Within r2SCAN+D3(BJ)-ATM, neutral H at an interstitial site (H(i)) in Al2Ga2PAs3 in Pmm2 (supercell size: 32 atoms, reference: pure elements) is found to have a defect formation enthalpy ΔHf of 2.1 eV.